Computed values

F6LiRb2Y [#225] by hybrid DFT (HSE06) -> theoretical band gap 9.22 eV
BaCs4I6 [#71] by hybrid DFT (HSE06) -> theoretical band gap 4.51 eV
BeHI [P21/c] by G0W0 with spin-orbit coupling -> theoretical band gap 6.33 eV
BaBr8Ca7F8 [#99] by vdW-DF3-opt2 -> theoretical band gap 4.84 eV